Calculated properties

Calculations on Ba2TlRbBr6 in R3 (on the lattice of KTlBa2Br6) with r²SCAN yield an average nearest-neighbour interatomic distance of 3.208 Å and a ⟨d⟩ from the Rb site to its 6 NNs of 3.421 Å.

With GGA-PBEsol, we obtain for Tl3SbSe3 in R3m (on the lattice of Tl3AsSe3) an average nearest-neighbour interatomic distance of 2.784 Å and a ⟨d⟩ from the Sb site to its 3 NNs of 2.585 Å.

Calculations on Al3Ni2 in P63/mmc (on the lattice of Ni2Si3) with r²SCAN yield an average nearest-neighbour interatomic distance of 2.297 Å and an average distance from the Al site to its first coordination shell of 2.427 Å.

With r²SCAN, we obtain for Lu2SrO4 in Fd-3m (on the lattice of CaLu2O4) an average nearest-neighbour interatomic distance of 2.224 Å and a ⟨d⟩ from the Sr site to its 4 NNs of 2.318 Å.

With r²SCAN, we obtain for Cu4CaAs2 in R-3m (+2.25% shear strain between [0001] and [1-100]) an average nearest-neighbour interatomic distance of 2.509 Å, a d_min(Cu–first shell) of 2.427 Å and a longest Cu–neighbour distance in the first coordination sphere of 3.091 Å.

Calculations on MoVSi4 in C2/m (on the lattice of TaMoSi4) with r²SCAN yield an average nearest-neighbour interatomic distance of 2.620 Å and a ⟨d⟩ from the V site to its 10 NNs of 2.630 Å.

Calculations on wurtzite MgSe in P63mc (+2.4% biaxial strain in the (10-10) plane, other dimensions held) with r²SCAN yield an average nearest-neighbour interatomic distance of 2.603 Å, a d_min(Se–first shell) of 2.603 Å and a longest Se–neighbour distance in the first coordination sphere of 2.623 Å.

With r²SCAN, we obtain for AuWSe4 in P2/m (on the lattice of CrAuSe4) an average nearest-neighbour interatomic distance of 2.511 Å and a ⟨d⟩ from the W site to its 6 NNs of 2.541 Å.